DFT results

WOsB2 (space group Amm2) by r2SCAN -> current spin polarisation (positive for majority spin) 0.00 %, minimum plasma energy ħω_p over all directions 4.69 eV, highest Drude plasma frequency along any direction 7.62 eV, ρ × λ 7.3 10⁻¹⁶ Ω m², resistivity × electron MFP, best axis 4.7 10⁻¹⁶ Ω m², ρλ along the worst axis 12.4 10⁻¹⁶ Ω m²
CoP2O7 (space group P21/c), double counting: following, bands: pbesol, kelvin: 600, wavelength: 633 by PBEsol+DMFT at 600 K with a U on the anions, paramagnetic, at long wavelengths -> long-wavelength refractive index from DMFT 2.168
CaBeGe2As4 (space group I-4, no. 82) by B3LYP -> calculated band-gap energy 1.18 eV
theta-alumina by HSE06 -> calculated minimum direct energy gap 6.92 eV; vs experimental value: Al2O3 (α, R-3c): band gap = 8.8 eV (direct)